Relaxed structures from a DFT study of SiH2I2 adsorbed on Si-terminated PtSi(011) (axes b < a < c) precovered with 4.4 PF3 per nm²

They can include metastable forms and reference structures, such as a clean host or a free molecule. Learned potentials proposed many of the starting structures, and made any amorphous part.

A slab (F21P7Pt48Si48), relaxed in rev-vdW-DF2 with the first 48 atoms held:
124
Lattice="13.2958 0 0 -5.9615 11.8844 0 0 0 30" pbc="T T F"
Si 6.135 1.099 6
Si 12.101 1.52 6
Si 1.321 4.07 6
Si 7.286 4.491 6
Si -3.494 7.041 6
Si 2.472 7.462 6
Si 4.988 10.012 6
Si -2.342 10.433 6
Pt 3.877 0.831 6.859
Pt 8.06 2.352 6.859
Pt -0.938 3.802 6.859
Pt 3.245 5.323 6.859
Pt 7.544 6.773 6.859
Pt -1.569 8.294 6.859
Pt 2.729 9.744 6.859
Pt 6.912 11.265 6.859
Pt 10.164 0.376 7.21
Pt 1.167 1.826 7.21
Pt 5.35 3.347 7.21
Pt 9.648 4.797 7.21
Pt 0.535 6.318 7.21
Pt 4.834 7.768 7.21
Pt -4.279 9.289 7.21
Pt 0.019 10.739 7.21
Si 7.906 0.108 8.069
Si 10.422 2.658 8.069
Si 3.091 3.079 8.069
Si 5.607 5.629 8.069
Si -1.723 6.051 8.069
Si 0.793 8.601 8.069
Si 6.758 9.022 8.069
Si -4.021 11.572 8.069
Si 4.608 0.151 9.099
Si 7.124 2.701 9.099
Si -0.206 3.122 9.099
Si 2.31 5.672 9.099
Si 8.275 6.093 9.099
Si -2.505 8.643 9.099
Si 3.461 9.065 9.099
Si 5.977 11.615 9.099
Pt 0.567 0.984 9.958
Pt 4.866 2.433 9.958
Pt 9.049 3.955 9.958
Pt 0.051 5.405 9.958
Pt 4.234 6.926 9.958
Pt 8.533 8.376 9.958
Pt -0.58 9.897 9.958
Pt 3.719 11.347 9.958
Pt 11.161 1.966 10.245
Pt 6.341 4.932 10.25
Pt 6.974 0.495 10.292
Pt 2.158 3.451 10.305
Pt -2.665 6.45 10.265
Pt 1.522 7.897 10.255
Pt 5.823 9.432 10.29
Pt -3.295 10.866 10.275
Si -1.908 4.269 11.022
Si 6.557 7.247 11.01
Si 2.915 1.28 11.081
Si 1.727 10.201 11.068
Si 8.926 1.655 11.247
Si 4.107 4.63 11.252
Si -0.696 7.578 11.259
Si 7.782 10.559 11.295
Si 5.664 1.587 12.241
Si 9.284 7.561 12.237
Si 4.487 10.518 12.218
Si -0.374 1.131 12.269
Si 8.12 4.075 12.297
Si 0.822 4.564 12.261
Si 3.283 7.083 12.303
Si -1.515 10.05 12.296
Pt 10.11 5.365 12.88
Pt 5.298 8.345 12.917
Pt 10.567 0.909 12.961
Pt 1.668 2.397 13.002
Pt -1.124 3.291 13.036
Pt 5.758 3.884 12.984
Pt 7.349 6.26 12.999
Pt 0.945 6.83 13.033
Pt 0.525 11.306 12.994
Pt 3.716 0.325 13.145
Pt 2.531 9.247 13.094
Pt -3.893 9.809 13.065
Pt 7.967 1.94 13.624
Pt 3.168 4.943 13.628
Pt -1.684 7.848 13.563
Pt 6.768 10.861 13.719
Si 1.527 0.221 14.136
Si 3.965 2.581 14.071
Si 2.823 11.464 14.143
Si 10.066 3.253 14.211
Si -1.068 5.464 14.189
Si 5.289 6.238 14.231
Si 7.453 8.434 14.17
Si 0.41 9.145 14.229
P -2.191 8.319 15.736
P 7.284 2 15.788
P 2.525 5.194 15.786
P 5.875 11.056 15.789
F -2.445 9.817 16.145
F 6.152 1.01 16.247
P 11.013 4.4 16.193
P 6.423 7.261 16.2
F 11.136 0.486 16.28
F 1.238 4.446 16.294
F 4.824 10.002 16.293
P 1.891 0.848 16.433
F 6.715 3.318 16.412
F 2.223 6.622 16.355
F -3.441 7.664 16.427
F 7.314 6.02 16.618
F -1.506 3.151 16.794
F -1.111 8 16.829
F 8.351 1.651 16.886
F 3.037 1.822 16.88
F 3.52 4.696 16.896
F 9.644 4.338 17.035
F 6.895 10.933 16.983
F 0.672 1.603 17.05
F 5.169 7.075 17.195
F 7.12 8.289 17.24
F -1.648 5.447 17.253
F -3.862 11.612 17.5
